Computed values

HgEu (space group Pm3̄m) was studied in PBEsol+SOC, where its magnetic moment per atom equals 3.46 μ_B/atom.

Within LDA, a free-standing 2D crystal of SnHfSe₄ (remark: doubtful) is found to have a WF of 6.10 eV.

Within r2SCAN, SnGe₄Si (space group Pm) is found to have a density of states N(E) averaged over approximately EF ± 0.4 eV of 0.043 states/eV per atom.

In experiments on Nb2O5 (α), the electron mass is 4 m_e (oxygen-deficient, n-type, Seebeck effect). Nb₂O₅ (space group C2/m) was studied in GLLB-SC (remark: doubtful: a label or description may not fit the structure that was computed), where its average electron effective mass equals 0.94 m₀.

Within PBEsol, the (101̄0) face of Mn₃Hf₂Ge (space group P6₃/mmc) (8.5-Å-thick slab) is found to have a specific surface energy of 2.76 J/m².

Al₂Ga₂InSb₅ (space group Cm) was studied in PBEsol, where its harmonic mean of the directional hole effective masses equals 0.081 m₀, its arithmetic mean of the Voigt and Reuss shear moduli equals 27.95 GPa, its E_VRH equals 70.78 GPa, its Poisson's ratio (Hill) equals 0.266 and its calculated Vickers hardness (empirical relation) equals 4.220 GPa.

Within TASK, melilite-type CoBa₂Si₂O₇ is found to have a maximum local spin moment of 2.711 μB.

A film with its surfaces parallel to the (001) planes of ZrSc₂N₃ (t_film ≈ 10 Å, surface ∥ parent {110}_cubic, outermost Sc → Y) was studied in HISS, where its density of states N(E) averaged over approximately EF ± 0.2 eV equals 0.377 states/eV per atom.

A substitutional K impurity at the Cs site (KCs) in Zn₂Mg₂CsAs₃ (space group P4̄m2) (substituted fraction x = 1/4) was studied in r2SCAN, where its substitutional energy equals 0.31 eV.

A substitutional In impurity at the Ta site (InTa) (12-fold site) in Ta₃B₂ (space group P4/mbm) (substituted fraction x = 1/18) was studied in HSE12s, where its density of states N(E) averaged over approximately EF ± 0.4 eV equals 0.237 states/eV per atom.

A substitutional Ga impurity at the Au site (GaAu) (site 1 of 3) in Au₅YMg₄ (space group P4/mmm) (substituted fraction x = 1/20) was studied in PET-OMat-S (machine-learned potential), where its substitutional energy equals 0.93 eV.

A substitutional Ta impurity at the vanadium site (Ta_V) in Al₄VO₇ (space group Cmcm) (substituted fraction x = 1/4) was studied in r²SCAN+D3(BJ) (remark: doubtful: it includes the strain energy of another functional's geometry), where its substitutional energy equals 2.94 eV.

Within HSE06, the (110) face of Au₄Nb (space group I4/m) (13.5-Å-thick slab) is found to have a density of states N(E) averaged over approximately EF ± 0.2 eV of 0.378 states/eV per atom.

A neutral Sn vacancy (next to 1 Ge and 3 Si) in Sn3Ge3Si10 (space group Cm) (32-atom cell, from the pure elements) was studied in PBEsol, where its energy of formation equals 2.99 eV.

A neutral Ga vacancy (VGa) (site 4 of 4) in Al₄Ga₄N₇P (space group Pm) (32-atom supercell) was studied in HSE06 (remark: doubtful: the moment doesn't fit the electron count, so bands are partly filled on this k-mesh), where its calculated largest spacing between adjacent energy levels near the Fermi level equals 0.837 eV, its calculated E_gap (HOMO-LUMO) equals 0.000 eV, its net magnetic moment of the simulation cell (spin only) equals 2 μB and its maximum local spin moment equals 0.553 μB.

Within r²SCAN+D3(BJ)-ATM, the (101̄1) face of Pt₃Hf₂Mg₂ (space group R3̄m) (11.7-Å-thick slab) is found to have a WF of 3.30 eV.